Crystal	Space group	Method	Enthalpy of formation [eV atom⁻¹]
RbSrBO₃	P2₁3	r²SCAN	-2.68